Cu(001)/AlN(10−10) (wurtzite structure) interface | r2SCAN+rVV10 | equilibrium interface separation d$_{eq}$: 2.06 Å
amorphous Hf$_{0.6}$Al$_{0.4}$O$_{1.8}$ gate dielectric on SiGe | dielectric-dependent PBE0 (remark: a learned potential made the glass; this method failed its lab check) | calculated forbidden gap width of the dielectric: 6.583 eV
P6$_3$/mmc MoTe$_2$(0001)/F-43m InP(100) heterojunction | r2SCAN+rVV10 with HSE06 band edges | valence band lineup (MoTe$_2$ measured from InP): -0.25 eV | conduction band lineup (MoTe$_2$ measured from InP): -0.42 eV
RuAl(110)/ZnTiO$_3$(0001) (ilmenite structure) interface | r2SCAN+rVV10 (remark: this method failed its lab check) | work of interfacial separation per unit area: 1.37 J/m2 | work of adhesion (capped at twice the metal surface energy): 1.37 J/m2 | Young–Dupré contact angle: 119 degrees
Fd-3m Si(110) covered by I4/mcm Co$_2$B(101) | r2SCAN+rVV10 (remark: this method failed a lab check: work of separation) | interface separation energy: 3.76 J/m2
Pnma Sn$_2$S$_3$(001) covered by Pmn2$_1$ WTe$_2$(001) | r2SCAN+rVV10 | shortest interatomic distance across the interface: 3.44 Å | dipole-induced potential shift at the interface: -0.18 eV
largely disordered AgZr/amorphous Al$_2$O$_3$ gate stack, interfacial oxygen 2 nm⁻² | r²SCAN (remark: a learned potential made the glass) | Φ$_m$ of the separated electrode: 3.805 eV | rigid work of separation: 3.170 J/m2
hafnium in silver at 800 K | r²SCAN | Gibbs free energy of grain boundary segregation: -0.078 eV | E$_{seg}$,min: -0.124 eV | solute-induced volume change ΔV per solute atom: 3.389 Å3
SrVO3 on GaN(10-10) | r2SCAN with HSE06 band edges (remark: this method failed its lab check) | electron barrier height: 1.05 eV | hole barrier height: 2.10 eV
diamond(111)–IrGe interface | r²SCAN | interface energy per unit area: 3.31 J/m2
P6$_3$/mmc WSe$_2$(0001) covered by Fm-3m HfC(100) | r2SCAN+rVV10 (remark: this method failed a lab check: work of separation) | interface separation energy: 0.53 J/m2
Fd-3m Ge(100) covered by Pm-3m YZn(100) | r2SCAN+rVV10 | shortest interatomic distance across the interface: 2.58 Å | dipole-induced potential shift at the interface: -1.45 eV